Calculated properties

| compound | system | method | remark | result |
|---|---|---|---|---|
| bare Mo(110) surface | reaction [C5H7O2]* + MoO2Cl2 → Cl* + [C5H7O2]MoO2Cl* at a full inhibitor layer of acetylacetone (enol) (bound by Hacac → C5H7O2* + ½ H2; 3.3 per nm²), slab cell with a surface area of 1.54 nm² | r2SCAN+rVV10 | not checked against measurements; an unconfirmed saddle | E_TS − E(separated reactants) 0.64 eV |
| an isolated pair of neutral Ne and Kr atoms | lowest electronic state found, classical scattering by the repulsive part of the potential, by centre-of-mass energy | scalar-relativistic CCSD(T) | the same calculation in r2SCAN missed its lab check on noble gases' repulsion below 80 eV | MTCS at 100 eV 3.06 Å²; MTCS at 300 eV 1.75 Å²; MTCS at 1000 eV 0.852 Å²; MTCS at 3000 eV 0.382 Å² |
| a-InGaZnO4 at a low density of 5.53 g/cm³ | O atom (bonded to 2 In and 1 Ga at 1.83 to 2.18 Å), quenched sample no. 7, free of defects | LAK on r2SCAN geometries | such values missed their lab check; a learned potential made the glass | ¹⁷O quadrupolar coupling constant C_Q 4.13 MHz |
| single gas-phase pair of neutral Kr and Rh atoms | lowest electronic state found, unrestricted calculation | scalar-relativistic r2SCAN | - | S² expectation value at an internuclear distance of 0.3 Å 0.75; S² expectation value at an internuclear distance of 0.35 Å 1.75; S² expectation value at an internuclear distance of 0.4 Å 0.75; S² expectation value at an internuclear distance of 0.45 Å 0.75; S² expectation value at an internuclear distance of 0.5 Å 0.75; S² expectation value at an internuclear distance of 0.6 Å 0.75 |
| 180° polarization domain wall on the (010) plane of orthorhombic Hf0.929Y0.036Nb0.036O2 (space group No. 29, Pca2_1) | Pbca-type wall with reversal of the tetragonal pattern, polar layer facing polar layer, one random supercell of 168 sites | PBEsol on r2SCAN+rVV10 geometries | not checked against measurements | σ_DW -40 mJ/m² |
| bare (-111)-oriented monoclinic HfO2 surface | ordered monolayer of the phosphonic acid C8H19O3P (R-PO(OH)2 → RPO3H* + H*, R = octyl, H* on a surface anion), 2.29 molecules/nm², 1 per cell | rev-vdW-DF2 | not checked against measurements; protons moved, so the layer isn't quite the equation's product | energy of reaction per attached molecule starting from the unfunctionalised substrate and the gas (negative if downhill) -4.08 eV; monolayer formation energy per unit area from the uncoated surface and the gas (negative if favourable) -9.4 eV/nm² |
| Si(001)-(2×1) with its surface layer replaced by Ge, otherwise H-covered | reaction SiHCl* → Si* + HCl(g) (elimination from an adsorbed fragment; the group's Cl leaves with one of its own H atoms) bridging the two atoms of one dimer (Ge and Ge), lateral cell area of 2.36 nm² | transition-state theory on HSE06-D3(BJ)//r2SCAN+rVV10 with a ωB97M-V cluster correction | not checked against measurements | log10[k(400 °C)/s⁻¹] -6.5; log10[k(600 °C)/s⁻¹] -1.8; log10[k(800 °C)/s⁻¹] 1.1; log10[k(1000 °C)/s⁻¹] 3.1 |
| gaseous SiF2(StBu) | name: (tert-butanethiolato)difluorosilicon | ωB97M-V//ωB97X-D3(BJ) | not checked against measurements | AEA 2.34 eV |
| Ir(111)-(2×2) with 0.25 ML of O in fcc sites | C atom (in C2H5O; bonded to 3 H and C) of reacted Si(OEt)4 (split into C6H15O3Si (on Ir and O) and C2H5O (on Ir)), coverage = 0.98/nm2 | PBEsol ΔSCF on r2SCAN+rVV10 geometries | not checked against measurements; other products may be lower | core-level C 1s binding-energy shift (relative to C bonded to 3 H and C in gaseous Si(OEt)4, after adding the adsorbate-free surface's work function) -1.10 eV |
| Mo(OH) adsorbed on Si-terminated tetragonal MoSi2(112) | - | rev-vdW-DF2 | - | Bader charge on the adsorbate (net) 0.15 e; work-function difference between the surface with and without the adsorbate, one adsorbate per 1.24 nm² -0.25 eV; harmonic ν_max of the adsorbate 3718 cm-1 |
| β-Si3N4 | point defect P(Si), charge -2, spin 1/2, about C1 symmetry, nucleus: P with 2 N at 1.73 to 1.76 Å, part of the defect and with the most spin | PBEsol on HSE06 geometries | this charge is never the stable one; the isotropic part lacks core polarization; in a test radical the isotropic part was over 25% off the all-electron value | A_iso(³¹P) 238 MHz; b(³¹P) (A∥ = a + 2b) 234 MHz |
| amorphous In-Zn-O with In:Zn = 1:3 | Zn atom (with a share of the trapped electrons; neighbours O at 1.98, 2.04 and 2.07 Å; nearest metal Zn at 2.60 Å; 1.79 Å from the defect) at an O vacancy (charge 0; the missing O was bonded to 1 In and 3 Zn; nearest metals Zn at 1.8 Å, Zn at 1.8 Å, Zn at 1.8 Å, In at 2.2 Å and Zn at 3.1 Å) | r2SCAN | such values missed their lab check; a learned potential made the glass; includes a lasting rearrangement of the glass; the sign means little, as η is near 1 | ⁶⁷Zn quadrupolar coupling constant C_Q -10.7 MHz; asymmetry parameter η of the electric field gradient tensor 0.94 |
| one Ne atom on free-standing monolayer 1H-WSe2 with two Se vacancies, one in each face and as close as they can be | - | rev-vdW-DF2 on r2SCAN+rVV10 geometries | r2SCAN+rVV10 missed its lab check on the few such cases measured; bonds of the sheet break open; new bonds form within the sheet; partly strain, at r2SCAN+rVV10's lattice constant | permeation transition-state energy relative to the gas phase 4.90 eV; penetration barrier relative to the physisorption minimum 4.96 eV |
| surface reaction CH3C(O)2CHC(CH3)O(ads) → acac(ads) + O(ads) on Ru(10-15) | acac: acetylacetonate | harmonic transition-state theory on r2SCAN+rVV10//rev-vdW-DF2 | the same calculation in rev-vdW-DF2 missed its lab check on barriers | log₁₀ of the forward rate constant k_f (s⁻¹) at 200 °C 6.3; log₁₀ of the forward rate constant k_f (s⁻¹) at 300 °C 7.6; log₁₀ of the forward rate constant k_f (s⁻¹) at 400 °C 8.6; log10 of the backward rate constant in site⁻¹ s⁻¹ at 300 °C and unit coverages -1.3 |
| SnO2(110) (rutile, initially clean) following 1:2 O-to-Cl exchange of 7.0 O/nm² | A = 1.29 nm² per surface cell | r2SCAN+rVV10 | a rebuilt layer, which a real surface needn't reach; sensitive to the slab's thickness | mean net Bader charge before modification, lifted surface Sn atoms bonded to 5 added Cl atoms 2.57 e; mean net Bader charge after modification, lifted surface Sn atoms bonded to 5 added Cl atoms 2.08 e |
| α-cristobalite SiO2(101) surface with 4.9 single silanol groups per nm² | gain peak (mostly the O-H stretch of hydrogen-bonded OH bonded to Si; the highest in wavenumber of 3 such) in the infrared difference spectrum (after less before, reacting groups only, field normal to the surface, 20 cm-1 line width) of the step O-H* + Si(nPr)(OMe)3 → O-Si(nPr)(OMe)2* + MeOH, A_cell = 1.6 nm² | r2SCAN+rVV10 | not checked against measurements; the product may have lower forms | IR intensity gain per cell, expressed as a single line of equal peak height 11 km/mol |
| F at the Σ11 (113)[1-10] symmetric tilt grain boundary in fcc Rh | substituting for Rh, 2.78 solute atoms per nm² | r2SCAN + Landauer transport | this method missed its lab check on pure metals' clean boundaries | change in specific resistance relative to the clean grain boundary 0.135 fΩ m²; specific resistance (resistance × area) 0.329 fΩ m²; electron reflection coefficient R (mean) 43.7 %; Landauer conductance per unit area 1.329 ×10¹⁵ S/m² |
| a-Al2O3 slab with 7.2 surface OH per nm² | reaction C2H3O2* + H2 → AcOH + H* at a full inhibitor layer of acetic acid (bound by AcOH + OH* → C2H3O2* + H2O; 5.4 per nm²), 1.11 nm² surface unit cell, gas-phase pressure of 10 Pa | transition-state theory on ωB97M-V//r2SCAN+rVV10 | r2SCAN+rVV10 missed its lab check on layers' densities and losses; one patch of a glass that a learned potential made; the reference surface relaxed to a lower form; the slab has a lower form | Arrhenius activation energy of the reaction from the adsorbed state at 250 °C 1.53 eV; log10[k(250 °C)/s⁻¹] for the adsorbed precursor state reacting -4.5; lg(k_rev/s⁻¹), T = 250 °C 12.3; E_a for desorption of the gaseous product (Arrhenius, 250 °C) 0.53 eV; lg(k_des/s⁻¹) for gaseous product desorption, T = 250 °C 13.0; log10 of the reaction probability per surface collision at 250 °C -17.4 |
| bare (100) face of TiN | reaction [C5HF6O2]* + Ru(tmm)(CO)3 → [C5HF6O2]Ru(tmm)(CO)2* + CO (Ru(tmm)(CO)3 = tricarbonyl(trimethylenemethane)ruthenium) at a full inhibitor layer of hexafluoroacetylacetone (enol) (bound by Hhfac → C5HO2F6* + ½ H2; 2.8 per nm²), slab cell with a surface area of 1.78 nm² | optB88-vdW//r2SCAN+rVV10 | not checked against measurements; from a constrained structure, not a true saddle | E_TS − E(separated reactants) 5.31 eV |
| wurtzite AlN with 8.33% Zn and 8.33% Si on the cation sublattice | zero pressure, single Al40Zn4Si4N48 SQS realization, lowest switching path found with all atoms free to move independently, 48 f.u. | r2SCAN+rVV10 | not checked against measurements | polarization switching barrier 90.2 meV per formula unit |
| gaseous [B(tBu)3]2 | - | PBE0-D3(BJ) | - | coordination bond length B-C, central atom to ligand 1.626 Å; q_IAO of the central B 0.33 e; atoms-in-molecules (AIM) charge of the central B atom 1.87 e; d(M···M), M = central atom 5.410 Å |
| adsorbate-free Sb-terminated Si(001) surface with 2×1 periodicity | reaction Ge (adatom) + Sb (top layer) → Ge (top layer) + Sb (adatom) (an adatom's exchange into the top layer), lateral cell area of 2.36 nm² | transition-state theory on HSE06-D3(BJ)//r2SCAN+rVV10 | not checked against measurements | log10[k(400 °C)/s⁻¹] 5.0; log10[k(600 °C)/s⁻¹] 6.7; log10[k(800 °C)/s⁻¹] 7.8; log10[k(1000 °C)/s⁻¹] 8.5 |
| Sb-doped Si (Fd-3m, 7.7×10²⁰ cm⁻³, 1.56 at.% substitutional Sb) | neutral dopants on a regular lattice, r2SCAN cell of the dopant-free crystal, SOC off | TASK on r2SCAN geometries | not checked against measurements | band velocity at E_F normalised to the undoped value after correction for band folding by the dopant array 1; spectral weight retained by the unfolded band at E_F 90 %; Sb contribution to the band at the Fermi level 5.8 %; wavefunction weight of the undoped band on the replaced atom at k_F 1.6 % |
| (010) YF3 surface | reaction Y* + 3 F* + SiH4(g) → Y vacancy + YHF2(g) + SiH3F(g) at a top Y atom (originally bonded to 8 F), A = 1.66 nm² per surface cell | r2SCAN+rVV10 | this method missed its lab check on which materials etch | overall reaction energy per atom removed 7.81 eV |
| amorphous In-Ga-Zn oxide (In:Ga:Zn = 2:1:2) | metal with a share of the trapped electrons at interstitial H (charge -1; with two electrons trapped on metals) | HSE06 on r2SCAN geometries | such values missed their lab check; a learned potential made the glass; some sites may ionize in a larger cell; most sites include a lasting rearrangement of the glass; most sites are probably less stable than at charge +1 | ⁶⁷Zn nuclear quadrupole coupling constant C_Q (mean absolute value, 9 sites with Zn in that position) 21.8 MHz; min abs(C_Q) of ⁶⁷Zn over 9 sites where the atom is Zn 12.2 MHz; highest absolute value of C_Q(⁶⁷Zn) across 9 Zn-occupied sites 32.8 MHz; variability (1 SD) in the magnitude of the ⁶⁷Zn QCC (C_Q) across 9 Zn-occupied sites 6.9 MHz |
| amorphous Ga-Zn-O with Ga:Zn = 1:2 | Zn atom (neighbours O at 1.92, 2.05, 2.10 and 2.12 Å; nearest metal Ga at 2.76 Å; 2.42 Å from the defect) at an O vacancy (charge +2; the missing O was bonded to 2 Ga and 2 Zn; nearest metals Ga at 2.1 Å, Zn at 2.4 Å, Zn at 2.8 Å, Ga at 3.0 Å and Zn at 3.4 Å) | r2SCAN ΔSCF | not checked against measurements; a learned potential made the glass; includes a lasting rearrangement of the glass; without the cell's charged background, about 0.2 eV higher per unit of positive charge | Zn 2p core-level binding energy shift relative to the Zn average in the defect-free film 0.54 eV |
| amorphous In-Ga-O with In:Ga = 1:1 | O atom (bonded to 1 In and 2 Ga; 3.98 Å from the defect) at an O vacancy holding two H (charge 0; as two H on metals; the missing O was bonded to 2 In and 1 Ga; nearest metals Ga at 1.9 Å, In at 2.1 Å, In at 2.2 Å, Ga at 3.6 Å and In at 3.7 Å) | LAK on r2SCAN geometries | such values missed their lab check; a learned potential made the glass | ¹⁷O quadrupolar coupling constant C_Q 4.74 MHz |
| w-AlN | Vac(Al)–C(N) center, charge -1, spin 1/2, about Cs symmetry, nucleus: Al with 4 N at 1.86 to 1.89 Å, 1.89 Å from the atom with the most spin | HSE06 | this charge is never the stable one; the isotropic part lacks core polarization | smallest-magnitude principal component of A(²⁷Al) -22.3 MHz; intermediate-magnitude principal value of the ²⁷Al hyperfine tensor -25.5 MHz; largest-magnitude principal component of A(²⁷Al) -25.9 MHz |
| NiSi (MnP-type), (110) twin boundary, Ti on Si site | solute replacing Si at 1.0 Å from the GB plane, coverage of 1 atom per 0.68 nm² | r2SCAN | not checked against measurements | segregation energy from substitutional solution in the NiSi bulk (negative when the solute is bound) -0.01 eV |
| unsupported 8-cation-layer ZrO2 (101) slab cleaved from the tetragonal P42/nmc phase | Miller indices referred to a 3.6 × 3.6 × 5.2 Å cell, 4 H2O adsorbed per 45 Å² surface cell on each side | PBEsol on r2SCAN+rVV10 geometries | not checked against measurements; sensitive to the arrangement of H | absolute value of the vacuum-level discontinuity across the film 0.01 eV |
| gas-phase reaction Rh(Me-amd)(CO)2 + NH3 → Rh(NH2)(CO)2 + HMe-amd | Me-amd: N,N'-dimethylacetamidinato | ωB97M(2)//PBE0-D3(BJ) | not checked against measurements; the saddle lies below the separated products; the reactants first form a complex; the barrier from the reactants' complex may be much higher | enthalpy of activation at 298 K (one step, relative to separated reactants) -8.4 kJ/mol |
| bare Cu(111) surface | reaction HfCp(NMe2)3 → C11H22HfN3* + H* (by C-H scission; HfCp(NMe2)3 = (cyclopentadienyl)tris(dimethylamido)hafnium) at a full inhibitor layer of butylamine (bound by BuNH2 → C4H10N* + ½ H2; 6.1 per nm²), less one molecule per cell,, slab cell with a surface area of 1.48 nm² | r2SCAN+rVV10 | not checked against measurements; a product has no bond to the surface, and might desorb; a surface atom is drawn up, over an unknown barrier | reaction energy from the separated reactants to the adsorbed products 1.70 eV |